Calculated properties

Compound & Symmetry & System & Functional & Remark & Result \\
\hline
Hf3In2 & R-3m & at 2 GPa & DFT-r2SCAN & - & optical reflectivity at a wavelength of 589 nm 50.62 %; n(589 nm) 3.491; k at 589 nm 2.847; n(193 nm) 1.434; k at 193 nm 2.301 \\
Ni$_{3}$PtSiGe & P$\bar{6}$m2 & in the CoNi$_{3}$SiGe lattice & DFT-r2SCAN & - & optical reflectivity at a wavelength of 589 nm 51.29 %; n(589 nm) 2.374; k at 589 nm 2.848; n(193 nm) 2.102; k at 193 nm 1.840 \\
La$_{5}$As$_{4}$Bi & I4/mmm & - & DFT-r2SCAN & - & optical reflectivity at a wavelength of 589 nm 33.21 %; n(589 nm) 3.175; k at 589 nm 1.259; n(193 nm) 1.392; k at 193 nm 2.360 \\
ordered Sn$_{0.5}$Si$_{0.5}$As & I$\bar{4}$2d & - & SCAN & - & optical reflectivity at a wavelength of 589 nm 54.51 %; n(589 nm) 3.972; k at 589 nm 3.194; n(193 nm) 0.961; k at 193 nm 2.240 \\
La$_{2}$ZnC$_{2}$ & I4/mmm & - & DFT-PBEsol & - & optical reflectivity at a wavelength of 589 nm 51.60 %; n(589 nm) 2.937; k at 589 nm 2.962; n(193 nm) 1.799; k at 193 nm 1.394 \\
NiSrH$_{6}$ & R$\bar{3}$m & - & DFT-r2SCAN & doubtful: two programs disagree under PBEsol & optical reflectivity at a wavelength of 589 nm 18.01 % \\
BiInCsH & P3m1 & - & WC & - & optical reflectivity at a wavelength of 589 nm 38.46 %; n(589 nm) 3.683; k at 589 nm 1.416; n(193 nm) 0.732; k at 193 nm 1.242 \\
LuZn$_{2}$SbO$_{6}$ & C2/m & - & HSE06+BSE & - & optical reflectivity at a wavelength of 589 nm 12.73 %; n(589 nm) 2.110 \\
AlB2-type TaB2 & P6/mmm & +3% biaxial strain in the (10-10) plane & TM & - & optical reflectivity at a wavelength of 589 nm 71.42 %; n(589 nm) 1.952; k at 589 nm 4.314; n(193 nm) 2.168; k at 193 nm 2.047 \\
ordered In$_{0.375}$Ga$_{0.625}$As$_{0.875}$Sb$_{0.125}$ & Pm & - & mBEEF & - & optical reflectivity at a wavelength of 589 nm 38.62 %; n(589 nm) 4.038; n(193 nm) 1.224; k at 193 nm 2.457 \\
TaMoTiC$_{3}$ & C2/m & - & TPSS & - & optical reflectivity at a wavelength of 589 nm 40.72 %; n(589 nm) 2.772; k at 589 nm 2.116; n(193 nm) 1.881; k at 193 nm 2.400 \\
Zr$_{4}$HgC$_{2}$Bi & P$\bar{6}$m2 & - & DFT-PBEsol & - & optical reflectivity at a wavelength of 589 nm 51.64 %; n(589 nm) 2.580; k at 589 nm 2.920; n(193 nm) 1.757; k at 193 nm 2.311 \\
NiGaO3 & P63/mmc & on the lattice of MnGaO3 & DFT-PBEsol & - & optical reflectivity at a wavelength of 589 nm 32.49 %; n(589 nm) 2.917; k at 589 nm 1.393; n(193 nm) 1.218; k at 193 nm 0.498 \\
AgZn2GaO4 & Aem2 & - & DFT-HSE06 & - & optical reflectivity at a wavelength of 589 nm 13.42 %; n(589 nm) 2.113; k at 589 nm 0.268; n(193 nm) 1.996; k at 193 nm 0.440 \\
GaNiCr$_{4}$C$_{2}$ & P$\bar{6}$m2 & +0.75% uniaxial strain parallel to [11$\bar{2}$0] & DFT-PBEsol & - & optical reflectivity at a wavelength of 589 nm 60.13 %; n(589 nm) 3.328; k at 589 nm 3.829; n(193 nm) 1.631; k at 193 nm 2.866 \\
ordered V$_{3}$Ge$_{0.5}$Si$_{0.5}$ & Pm$\bar{3}$ & under 6 GPa pressure & DFT-r2SCAN & - & optical reflectivity at a wavelength of 589 nm 60.27 %; n(193 nm) 1.787 \\